DFT results

Formula; Space group; System; Theory; Remark; Isotropic hyperfine constant a(²⁹Si) [MHz]; ²⁹Si anisotropic hyperfine parameter b (with A∥ = a + 2b) [MHz]
Si-I; -; nearest-neighbor Zn_Si–Zn_Si pair, charge 0, spin 1, about D3d symmetry, nucleus: Si with 4 Si at 2.35 to 2.36 Å, 5.87 Å from the atom with the most spin, mean of 12 alike; PBEsol on HSE06 geometries; "the ground state is unsure; probably depends on the cell's size; the isotropic part lacks core polarization"; -0.44; -0.55
4H-SiC; P63mc; Al on Si's site, 4H polytype, charge 0, spin 1/2, on the hexagonal site of Si, about C1 symmetry, nucleus: Si with 4 C at 1.86 to 1.90 Å, 4.83 Å from the atom with the most spin; DD-PBE0 on HSE06 geometries; "the cell is far too small for this state; sensitive to the k-mesh; the isotropic part lacks core polarization"; 9.62; -1.57
N2OSi2; Cmc21; v_O defect, charge +1, spin 1/2, about Cs symmetry, nucleus: Si with 3 N at 1.69 to 1.70 Å, with the most spin, mean of 2 alike; hybrid DFT (HSE06); "this charge is never the stable one; the isotropic part lacks core polarization"; -168; -21.9
β-Si3N4; P63/m; S on N's site, charge -2, spin 1/2, on the N site with 3 Si at a mean 1.74 Å, about C1 symmetry, nucleus: Si with 4 N at 1.70 to 1.75 Å, 5.49 Å from the atom with the most spin; PBEsol on HSE06 geometries; "this charge is never the stable one; the isotropic part lacks core polarization"; -22.2; -1.07
α-quartz O2Si; -; F_i defect, charge 0, spin 1/2, about C1 symmetry, nucleus: Si with 4 O at 1.59 to 1.62 Å, 3.63 Å from the atom with the most spin; hybrid DFT (HSE06); the isotropic part lacks core polarization; -7.65; -1.55